Computed values

Ca2Ge3O8 (#12); DFT (r2SCAN); crystal density: 4.68 g/cm^3; formation energy with respect to competing phases: 18 meV per atom; cohesive energy: 5.33 eV/atom